Simulation summary

TaC (space group Fm-3m), Mn impurity, rich limits from the elemental reference phases or the onset of spontaneous vacancy formation, neglecting secondary compound phases | RPBE on r2SCAN geometries (remark: the same calculation in r2SCAN missed its lab check) | Ta-rich equilibrium activation enthalpy of diffusion via V_C, with its most stable site as the zero of energy 5.05 eV | equilibrium Ea for C-vacancy-assisted diffusion from the ground-state site, C-rich 6.29 eV